Simulation summary

[HSE06 + Boltzmann transport with a constant relaxation time] CaHg₂ (No. 191), at the r2SCAN equilibrium geometry (remark: the same calculation in r2SCAN missed its lab check on Hall coefficients for a constant mean free path): ordinary weak-field Hall coefficient at 295 K (negative if electron-like) (field along a) = 0.995 ×10⁻¹⁰ m³/C, ordinary weak-field Hall coefficient at 295 K (negative if electron-like) (field along c) = 12.4 ×10⁻¹⁰ m³/C, ordinary weak-field Hall coefficient at 295 K (negative if electron-like) (averaged over directions) = 4.78 ×10⁻¹⁰ m³/C
[HSE06] bixbyite indium(III) oxide, Fe_In center, charge +2, spin 3/2, on the In site with 6 O at a mean 2.18 Å, about S6 symmetry, nucleus: O with 4 In at 2.10 to 2.27 Å, 4.04 Å from the atom with the most spin, mean of 6 alike: isotropic ¹⁷O hyperfine coupling a = -1.24 MHz, axial ¹⁷O hyperfine coupling b (A∥ = a + 2b) = -0.42 MHz, quadrupole coupling eQVzz/h of ¹⁷O = -1.55 MHz, field-gradient asymmetry η = 0.17, net spin on the atom (in its Voronoi cell) = 0.009 electrons, net p spin on the atom (in its PAW sphere) = 0.008 electrons